Calculated properties

PBEsol gives Zn2GeSiN4 in I-42m a cell volume per atom of 11 Å³ per atom.

PET-MAD-S 1.6 (machine-learned potential) gives rhombohedral ordered Sr0.5Ca0.5BiO3 in R3, #146 (-2.25% biaxial strain in the (10-10) plane) a cell volume per atom of 15 Å³ per atom.

N12 gives orthorhombic ordered HfS0.5Se0.5Te in Imm2, #44 a cell volume per atom of 27 Å³ per atom.

PET-OMat-S (machine-learned potential) gives hexagonal Cu6InSb in P-6m2, #187 a cell volume per atom of 15 Å³ per atom.